According to HSE06 on r2SCAN geometries, an O atom (bonded to 2 Ga and 1 Zn; 2.48 Å from the defect) at interstitial H (charge -1; as a hydroxyl; nearest metals Ga at 2.3 Å, In at 2.4 Å, Ga at 2.4 Å, Ga at 2.6 Å and In at 3.0 Å) in amorphous InGaZnO4 (remark: such values missed their lab check; a learned potential made the glass; metals trap two of the electrons, and in HSE06 such forms are almost never as stable as charge +1; includes a lasting rearrangement of the glass; the sign means little, as η is near 1) has a ¹⁷O quadrupole coupling constant (C_Q) of -4.14 MHz.